[DFT-HSE06] AgIn5 (110) surface in #123, d_slab = 9.2 Å: workfunction = 3.98 eV
[r²SCAN+rVV10] WCrCo2 in #123, neutral interstitial C, 32-atom host supercell, chemical potentials taken from the elemental phases: defect formation energy = -0.11 eV
[r²SCAN+rVV10] A15 Ta3Au in #223, Cr-on-Au substitution, substitution level 1/8: density of states within about 0.4 eV of the Fermi energy = 0.957 states/eV per atom
[DFT-r2SCAN] Ti8Al in #139, Ta-on-Ti substitution (next to 2 Al and 10 Ti), substitution level 1/24: cell length a = 8.779 Å, unit-cell edge length c = 3.985 Å, average bond length at the dopant site (12 nearest neighbors) = 2.894 Å, ΔV/V (per-atom volumes) = 0.107 %
[v2-sregTM] Co2Sb3 (10-11) surface in #167, d_slab = 7.9 Å: density of states within about 0.2 eV of the Fermi energy = 0.907 states/eV per atom
[r²SCAN+D4] CuCd6InO8 in P-42m: density of states within about 0.4 eV of the Fermi energy = 0.142 states/eV per atom, spin polarization P close to the Fermi level = -55.86 %, largest atomic spin magnetic moment = 0.442 μ_B
[MACE-MPA-0 (machine-learned potential)] V12MnAl3 in Pmmm, neutral Al vacancy (site 1 of 2), 32-atom cell, from the pure elements: defect formation energy = 3.21 eV
[TPSS] TaNb2N3 in Imm2: density of states within about 0.4 eV of the Fermi energy = 0.124 states/eV per atom
[revTPSS] CaSnS2 in P4/nmm (remark: doubtful: it includes the strain energy of another functional's geometry): formation energy = -1.36 eV per atom
[rMS-RPBEl] Ti2Pt2InBi in I-42d, (110) surface, 6.6 Å film: calculated band-gap energy = 0.00 eV
[PBEsol+DMFT] PtIn6 in P4/mmm, Fe substituting for Pt, 1 in 4: largest screened d-shell local moment in the paramagnetic phase = 1.886 μ_B, highest instantaneous on-site magnetic moment of the d electrons = 2.333 μ_B
[AM05] Ti3Mo13 in #38: density of states within about 0.4 eV of the Fermi energy = 0.635 states/eV per atom
[DFT-HSE06] Y3Ru2Ni (101) surface in #123, d_slab = 9.6 Å (remark: doubtful: it includes the strain energy of another functional's geometry): surface formation energy = 1.84 J m-2
[DFT-r2SCAN] Ca3PBr3 in #221: cell length a = 5.865 Å
[DFT (LDA)] In2Sb2Se3Te3 in C2/m, sheet, 2 layers: calculated direct band gap = 0.567 eV
[DFT-r2SCAN] HfSn2S6, In-on-Sn substitution in a sheet, substitution level 1/8: cell length a = 6.360 Å, vertical distance between the top and bottom atoms = 2.957 Å, average bond length at the dopant site (6 nearest neighbors) = 2.632 Å, change in the in-plane area per atom = -0.260 %